DFT results

Crystal  Symmetry  Case  Functional  Remark  Result
tetragonal Sr₄SbAsO  I4mm  -  r2SCAN meta-GGA  signs depend on the cell's orientation  second-harmonic coefficient (d33) 6.20 pm/V; second-harmonic coefficient (d31) -5.02 pm/V
wurtz-kesterite Ag₂CdSnS₄  -  mobile electrons  r²SCAN + SOC  -  Seebeck coefficient at 900 K (doping 1e+18 per cm³) -397 μV/K; Seebeck coefficient at 900 K (doping 1e+19 per cm³) -215 μV/K; Seebeck coefficient at 900 K (doping 1e+20 per cm³) -81 μV/K
trigonal FeGaRuO₆  P3̄1c  T = 600 K  r²SCAN+U  -  median free path (heat carriers) 12 nm; median speed (heat carriers) 3.5 km/s; median lifetime (heat carriers) 2.5 ps
usovite (Ba₂CaMgAl₂F₁₄)  -  mobile holes (h⁺)  r²SCAN + SOC  The holes are so heavy that they may hop rather than move in bands, which the calculation assumes  Seebeck coefficient at 900 K (doping 1e+18 per cm³) 836 μV/K; Seebeck coefficient at 900 K (doping 1e+19 per cm³) 638 μV/K; Seebeck coefficient at 900 K (doping 1e+20 per cm³) 439 μV/K; Seebeck coefficient at 900 K (doping 1e+21 per cm³) 239 μV/K
monoclinic Ti₂TeSe₆  C2/m  mobile electrons  HSE06 + SOC  -  highest power factor over relaxation time (with a coefficient of at least 100 microvolt per K, 300 K) 22 ×10¹⁰ W/(m K² s)
orthorhombic AgGaSeS  I2₁2₁2₁  -  r2SCAN meta-GGA  -  powder d 21.4 pm/V; largest d with pump and harmonic polarised alike 29.2 pm/V; Miller ratio 0.103 pm/V
orthorhombic GaGeF₅  Immm  mobile electrons  HSE06 + SOC  -  Seebeck coefficient at 600 K (doping 1e+18 per cm³) -630 μV/K; Seebeck coefficient at 600 K (doping 1e+19 per cm³) -432 μV/K; Seebeck coefficient at 600 K (doping 1e+20 per cm³) -241 μV/K; Seebeck coefficient at 600 K (doping 1e+21 per cm³) -82 μV/K
rhombohedral AgBi₂RuO₆  R3  -  r2SCAN meta-GGA  -  mean phonon frequency (Ag) 91 cm-1; mean phonon frequency (Bi) 91 cm-1; mean phonon frequency (Ru) 249 cm-1; mean phonon frequency (O) 369 cm-1